When Ga substituting for Ti in TiSiO4 (F-43m) (1 in 4) is calculated with PBEsol (remark: doubtful), the total spin moment m_s of the cell is 0.183 μ_B and the largest atomic spin magnetic moment is 0.018 μ_B. We ran PBEsol on a neutral Li monovacancy in LiGaSiO4 (C2/m, No. 12) (28-atom cell) and found that its total spin moment m_s of the cell is 0.901 μ_B and its largest atomic spin magnetic moment is 0.122 μ_B. When a neutral Al vacancy in InAlSb2 (R3m) (28-atom cell) is calculated with PBE (remark: doubtful: the moment doesn't fit the electron count, so bands are partly filled on this k-mesh), the total spin moment m_s of the cell is 0.763 μ_B and the largest atomic spin magnetic moment is 0.134 μ_B. We ran LDA on Sb-site Si in rhombohedral antimony triiodide (under -0.5% of biaxial strain in the (0001) plane, 1 in 8) (remark: doubtful: the moment doesn't fit the electron count, so bands are partly filled on this k-mesh) and found that its total spin moment m_s of the cell is 0.874 μ_B and its largest atomic spin magnetic moment is 0.159 μ_B. We ran AM05 on N-site C (site 1 of 2) in β-silicon nitride (P63/m, No. 176) (1 in 16) (remark: doubtful: the moment doesn't fit the electron count, so bands are partly filled on this k-mesh) and found that its total spin moment m_s of the cell is 0.501 μ_B and its largest atomic spin magnetic moment is 0.261 μ_B. We ran TASK on Si-site Sb (site 2 of 3) in 6H-silicon carbide (1 in 24) (remark: doubtful) and found that its total spin moment m_s of the cell is 0.435 μ_B and its largest atomic spin magnetic moment is 0.021 μ_B. When As-site Si in In2AlP2As (P3m1, No. 156) (1 in 4) is calculated with MS2 (remark: doubtful: the moment doesn't fit the electron count, so bands are partly filled on this k-mesh), the total spin moment m_s of the cell is 0.556 μ_B and the largest atomic spin magnetic moment is 0.082 μ_B. We ran PBEsol on a neutral Ge monovacancy in ordered Sn0.5Ge1.5SiN4 (R3m, No. 160) (28-atom cell) and found that its total spin moment m_s of the cell is 1.92 μ_B and its largest atomic spin magnetic moment is 0.503 μ_B. When a neutral Ga monovacancy in rhombohedral lanthanum gallate (30-atom cell) is calculated with PBEsol, the total spin moment m_s of the cell is 3 μ_B and the largest atomic spin magnetic moment is 0.346 μ_B. We ran r2SCAN+D4 on a neutral native P interstitial in In4N3P (P-43m, No. 215) (32-atom cell) (remark: doubtful) and found that its total spin moment m_s of the cell is 0.414 μ_B and its largest atomic spin magnetic moment is 0.025 μ_B. We ran revTPSS on F-site O in PbFCl (P63/mmc, No. 194) (12.5% O) and found that its total spin moment m_s of the cell is 1 μ_B and its largest atomic spin magnetic moment is 0.693 μ_B. We ran LDA+U on Mn substituting for Li in NaLiNb2O6 (R3) (1 in 4) (remark: doubtful: the moment doesn't fit the electron count, so bands are partly filled on this k-mesh) and found that its total spin moment m_s of the cell is 5.168 μ_B and its largest atomic spin magnetic moment is 4.618 μ_B. We ran PBE on P-site Sn in vanadyl phosphate (C2/m, No. 12) (1 in 4) (remark: doubtful: the moment doesn't fit the electron count, so bands are partly filled on this k-mesh) and found that its total spin moment m_s of the cell is 0.720 μ_B and its largest atomic spin magnetic moment is 0.088 μ_B. When Ti-site In (3-fold site) in sodium bismuth titanate (R3, No. 146) (1 in 8) is calculated with r²SCAN, the total spin moment m_s of the cell is 1 μ_B and the largest atomic spin magnetic moment is 0.172 μ_B. We ran mBJ on Ga-site Ti in Ga2AlN3 (Immm, No. 71) (1 in 10) and found that its total spin moment m_s of the cell is 1 μ_B and its largest atomic spin magnetic moment is 0.841 μ_B. When Te-site I in chromium silicon telluride (R-3, No. 148) (1 in 18) is calculated with r2SCAN+rVV10 (remark: doubtful), the total spin moment m_s of the cell is 19 μ_B. When a neutral native Cu interstitial in delafossite LaCuO2 (R-3m, No. 166) (under -1.5% of biaxial strain in the (0001) plane (on the ordered crystal's own axes), 28-atom cell) is calculated with PBEsol+U, the total spin moment m_s of the cell is 1 μ_B and the largest atomic spin magnetic moment is 0.161 μ_B. When Cu substituting for Ni in CsNiCl3 (P63/mmc) (16.7% Cu) is calculated with PBEsol, the total spin moment m_s of the cell is 10.99 μ_B and the largest atomic spin magnetic moment is 1.426 μ_B. When B-site Si (site 2 of 4) in B2AlN3 (P3m1, No. 156) (25% Si) is calculated with PBE+D3(BJ) (remark: doubtful: the moment doesn't fit the electron count, so bands are partly filled on this k-mesh), the total spin moment m_s of the cell is 0.705 μ_B and the largest atomic spin magnetic moment is 0.134 μ_B. When K-site Pb in cubic potassium tantalate (25% Pb) is calculated with PBEsol (remark: doubtful), the total spin moment m_s of the cell is 0.251 μ_B and the largest atomic spin magnetic moment is 0.026 μ_B. We ran PBEsol on Ga substituting for Sn in KSnAs (P63mc) (1 in 8) (remark: doubtful) and found that its total spin moment m_s of the cell is 0.114 μ_B and its largest atomic spin magnetic moment is 0.020 μ_B. When Pb substituting for In in ScInSi2O7 (C2) (1 in 4) is calculated with PBE, the total spin moment m_s of the cell is 1 μ_B and the largest atomic spin magnetic moment is 0.259 μ_B. We ran r2SCAN+D3(BJ) on C-site As (site 3 of 10) in TiSiC2 (Cm, No. 8) (1 in 20) and found that its total spin moment m_s of the cell is 1 μ_B and its largest atomic spin magnetic moment is 0.110 μ_B. We ran r²SCAN on a neutral Al vacancy (site 2 of 3) in LuAl3O6 (R3) (40-atom cell) and found that its total spin moment m_s of the cell is 3 μ_B and its largest atomic spin magnetic moment is 0.383 μ_B.